Q: What does BLYP give for a (10-10) slab of β-beryllium nitride (4.9 Å thick) (remark: doubtful: it includes the strain energy of another functional's geometry)?
A: The surface energy is 1.3 J/m2.

Q: What does LDA give for a (100) slab of VCoNi2Si5 in Imm2 (7.6 Å thick) (remark: doubtful: it includes the strain energy of another functional's geometry)?
A: The surface energy is 2.0 J/m2.

Task: estimate the PBEsol result for a (010) slab of SrPt2As2 in P2_1/c (6.7 Å thick).
Answer: surface energy 0.8 J/m2

Task: estimate the HSE06 result for a (010) slab of NbCoAs in Pnma (5.6 Å thick) (remark: doubtful: it includes the strain energy of another functional's geometry).
Answer: surface energy 2.3 J/m2

Q: What does PET-MAD-S 1.6 (machine-learned potential) give for a (10-10) slab of Au3CuIn2Sn6 in P-3m1 (3.8 Å thick)?
A: The surface energy is 0.5 J/m2.

Q: What does r2SCAN give for a (11-20) slab of Nb2WCN2 in P-6m2 (4.4 Å thick)?
A: The surface energy is 3.0 J/m2.

Q: What does PBEsol give for the (110) surface of Ir3Ga2Al in P4/mmm (8.5 Å film)?
A: The surface energy is 1.6 J/m2.

Task: estimate the GAM result for a (001) slab of AgSn2Bi in Cmcm (4.3 Å thick) (remark: doubtful: it includes the strain energy of another functional's geometry).
Answer: surface energy 0.2 J/m2

Task: estimate the HSE12s result for a (010) slab of In4GaTe5 in Immm (9.2 Å thick) (remark: doubtful: it includes the strain energy of another functional's geometry).
Answer: surface energy 0.2 J/m2

Task: estimate the HSE06 result for a (110) slab of CsCl-type CaPd in Pm-3m (14.7 Å thick) (remark: doubtful: it includes the strain energy of another functional's geometry).
Answer: surface energy 0.7 J/m2

Task: estimate the HISS result for the (101) surface of Ag4CuZn5 in P4/mmm (11.5 Å film) (remark: doubtful: it includes the strain energy of another functional's geometry).
Answer: surface energy 1.1 J/m2

Task: estimate the LDA result for a (110) slab of TiRuFeGe in F-43m (10.4 Å thick) (remark: doubtful: it includes the strain energy of another functional's geometry).
Answer: surface energy 2.6 J/m2

Q: What does HSE06 give for a (010) slab of Pd2NiTe2 in Ibam (22.5 Å thick) (remark: doubtful: it includes the strain energy of another functional's geometry)?
A: The surface energy is 0.2 J/m2.

Task: estimate the r2SCAN+D3(BJ) result for the (110) surface of Ca2Ti3O8 in C2/m (15.7 Å film).
Answer: surface energy 1.2 J/m2

Q: What does SevenNet-l3i5 (machine-learned potential) give for the (100) surface of La6ZnIn in I4/mmm (5.3 Å film)?
A: The surface energy is 0.4 J/m2.

Q: What does r2SCAN give for a (100) slab of CaGa2SiN4 in I-42m (12.3 Å thick)?
A: The surface energy is 2.4 J/m2.

Q: What does PBEsol give for a (0001) slab of GaP (gallium phosphide) in R-3m (12.7 Å thick)?
A: The surface energy is 1.6 J/m2.
In the lab, GaP (F-43m) shows a surface energy of 2.6 J/m² (single crystal, (100) face, indentation bend fracture).

Q: What does PBEsol give for a (11-20) slab of CsInBiH in P3m1 (7.1 Å thick)?
A: The surface energy is 0.3 J/m2.

Task: estimate the HSE06 result for the (010) surface of Ag2CuAl2 in Imm2 (7.5 Å film) (remark: doubtful: it includes the strain energy of another functional's geometry).
Answer: surface energy 1.2 J/m2

Q: What does PBEsol give for a (001) slab of Tl2TeCl2Br4 in C2/m (12.1 Å thick)?
A: The surface energy is 0.1 J/m2.

Task: estimate the MEAM (force field) result for a (110) slab of Ni3Cu in P4/mmm (7.0 Å thick).
Answer: surface energy 1.7 J/m2

Task: estimate the Stillinger-Weber (force field) result for the (11-20) surface of Cd4HgSTe4 in R3m (9.0 Å film).
Answer: surface energy 0.6 J/m2

Task: estimate the r2SCAN result for the (100) surface of BeZn3S4 in I-42m (10.5 Å film).
Answer: surface energy 1.5 J/m2

Task: estimate the r2SCAN+rVV10 result for a (100) slab of BaPd2Al5 in Immm (10.4 Å thick).
Answer: surface energy 1.3 J/m2